the gas-phase dissociation SiCl3(NHMe) → SiCl2(NHMe) + Cl by ωB97M-V//ωB97X-D3(BJ) (remark: not checked against measurements) => dissociation energy at 0 K 4.84 eV